DFT results

Compound & Space group & Theory & Result \\
\hline
Ba2Au2Al & C2/m & r²SCAN & stiffness coefficient c46 2.3 GPa \\
Y2RhCu3 & Fmmm & r²SCAN & formation energy from the elements -0.37 eV atom⁻¹ \\
Pd8AgAl2 & Immm & r²SCAN & mean Pd Bader volume 17.5 Å^3; mean Ag Bader volume 14.9 Å^3; mean Al Bader volume 6.1 Å^3 \\
monoclinic SrAg₂GeF₈ & P2/m, No. 10 & r²SCAN & energy offset between the first and second valence bands 0.19 eV \\
tetragonal BaCoAuP & P4/nmm, No. 129 & r²SCAN & theoretical bandgap 0.00 eV \\
IrGa2Al6 & P-62m & r²SCAN & formation energy from the elements -0.27 eV atom⁻¹ \\
monoclinic BaCuPuTe₄ & P2₁/m, No. 11 & r2SCAN+rVV10 & formation energy from the elements -1.14 eV atom⁻¹ \\
trigonal TlCaUCl₆ & P3̄1c, No. 163 & r2SCAN+U & mean Tl Bader volume 34.7 Å^3; mean Ca Bader volume 13.2 Å^3; mean U Bader volume 22.0 Å^3; mean Cl Bader volume 36.9 Å^3 \\